Calculated properties

Q: What does DFT-PBEsol give for SiSn (I-4)?
A: The elastic constant C13 is 44.05 GPa, the elastic constant C33 is 100.9 GPa, the elastic constant C44 is 47.22 GPa, the Poisson's ratio (Hill average) is 0.247, the Vickers hardness (empirical estimate) is 5.773 GPa and the longitudinal speed of sound in a polycrystal is 4.975 km/s.

Task: estimate the DFT-HSE06 result for tetragonal In5AgLa (P4/mmm) (-1.5% (001) biaxial strain) (remark: doubtful).
Answer: density of states within about 0.2 eV of the Fermi level 0.335 states/eV per atom

Task: estimate the PET-OMat-S (machine-learned potential) result for SrAu3Ga2 (P6/mmm).
Answer: bulk modulus 72 GPa

Q: What does PBEsol+DMFT give for tetragonal CoTaZrSi2 (I-4m2)?
A: The largest lasting moment of a d shell in the paramagnet is 0.675 μB, the largest instantaneous moment of a d shell is 1.537 μB and the mass enhancement of the quasiparticles is 1.554.